At the ωB97M-V//r2SCAN+rVV10 level, W(NtBu)2(NMe2)2 adsorbed on hydroxylated β-Ga2O3(010), with 5.8 terminal OH and 5.8 bridging OH per nm² (coverage 0.49 per nm², intact) (remark: not checked against measurements; at best metastable, as a reacted form is lower in r2SCAN+rVV10) shows an adsorption energy (negative if bound) of -1.59 eV.
At the r2SCAN+rVV10 level, methyl alcohol adsorbed on an uncovered silver (111) surface (undissociated, 0.87 molecules/nm²) (remark: this method missed its lab check) shows an adsorption energy (negative if bound) of -0.46 eV.
At the r2SCAN+rVV10 level, aniline adsorbed on β-Si3N4(10-10) with 4.5 NH2 and 4.5 NH per nm² (undissociated, 0.76 molecules/nm²) (remark: not checked against measurements) shows an adsorption energy (negative if bound) of -0.84 eV.
At the optB88-vdW//rev-vdW-DF2 level, Si₃H₈ adsorbed on a silicon-terminated NbSi₂(101̄2) slab precovered with 6.5 bromine atoms per nm² (1.53 nm² surface supercell) (remark: the same calculation in rev-vdW-DF2 missed its lab check on clean surfaces; the surface itself rearranges; an adsorbed state may be short-lived) shows an adsorption energy (negative if bound) of -0.58 eV.
At the rev-vdW-DF2 level, Mo(CH₂CHCHCH₂)₃ adsorbed on Mo(110) already carrying 1.7 CH₂CHCHCH₂ adsorbates per square nanometre (1.75 nm² surface supercell) (remark: this method missed its lab check on clean surfaces) shows an adsorption energy (negative if bound) of -3.82 eV.
At the r2SCAN+rVV10 level, N2 adsorbed on Si(100)-(2×1), with one F on each dimer atom (coverage 0.85 per nm², intact) (remark: not checked against measurements) shows an adsorption energy (negative if bound) of -0.18 eV.
According to r2SCAN+rVV10, hexafluorobutadiene adsorbed on Ge(100)-(2×1), with one OH and one H on each dimer, and every OH on the same side of the row (undissociated, 0.78 molecules/nm²) (remark: not checked against measurements; at best metastable, as a reacted form is lower in r2SCAN+rVV10) has an adsorption energy (negative if bound) of -0.45 eV.
At the rev-vdW-DF2 level, Ru(Me-amd)2(CO)2 adsorbed on Ru(0001) precovered with 4.4 C2H5 per nm² (1.59 nm² cell, Me-amd: N,N'-dimethylacetamidinate) (remark: this method missed its lab check on clean surfaces; the layer rearranges into a higher form than its reference, and a lower one may exist; the search may have missed a lower arrangement of the layer) shows an adsorption energy (negative if bound) of -1.93 eV.
According to optB88-vdW//rev-vdW-DF2, the CH₃C(CH₂)OH adsorbate on W(110) (remark: the same calculation in rev-vdW-DF2 missed its lab check) has an adsorption energy (negative if bound) of -1.93 eV and a formation energy (against CH4(g), H2O(g) and H2(g)) of 1.38 eV.
At the HSE06-D3//r2SCAN+rVV10 level, EtOH adsorbed on bare diamond(100), with symmetric dimers (2×1) (coverage 0.99 per nm², intact) (remark: the same calculation in r2SCAN+rVV10 missed its lab check; at best metastable, as a reacted form is lower in r2SCAN+rVV10) shows an adsorption energy (negative if bound) of -0.34 eV.
At the rev-vdW-DF2//r2SCAN+rVV10 level, Hf(NEtMe)4 adsorbed on chlorinated monoclinic HfO2(-111), with 2.3 terminal Cl and 6.9 bridging Cl per nm² (undissociated, 0.76 molecules/nm²) (remark: not checked against measurements) shows an adsorption energy (negative if bound) of -0.78 eV.
According to RPBE//rev-vdW-DF2, RhCl(CO)2 adsorbed on Rh(211) precovered with 10.3 B per nm² (1.07 nm² cell) (remark: the same calculation in rev-vdW-DF2 missed its lab check on clean surfaces; it may split as it lands) has an adsorption energy (negative if bound) of -2.52 eV.
According to r2SCAN+rVV10, WF6 adsorbed on AlN(10-10), with one F on each top Al and one H on each top N (coverage 1.08 per nm², intact) (remark: not checked against measurements) has an adsorption energy (negative if bound) of -0.48 eV.
According to rev-vdW-DF2//r2SCAN+rVV10, iPrOH adsorbed on hydroxylated bixbyite In2O3(111), with 3.4 bridging OH per nm² (undissociated, 0.56 molecules/nm²) (remark: not checked against measurements) has an adsorption energy (negative if bound) of -1.10 eV.
According to RPBE//rev-vdW-DF2, Al(CH₃CH(CH₂)CH₃)2(CH₂CHCH₂) adsorbed on Al-terminated Ni₂Al₃(101̄1) (remark: the same calculation in rev-vdW-DF2 missed its lab check; some starts fell apart, so it may be short-lived) has an adsorption energy (negative if bound) of -0.79 eV and a formation energy (against Al(s), CH4(g) and H2(g)) of 9.34 eV.
According to optB88-vdW//rev-vdW-DF2, HI adsorbed on an aluminum-terminated RuAl(100) slab precovered with 5.6 iodine atoms per nm² (1.07 nm² surface supercell) (remark: the same calculation in rev-vdW-DF2 missed its lab check on clean surfaces; an adsorbed state may be short-lived) has an adsorption energy (negative if bound) of -0.55 eV.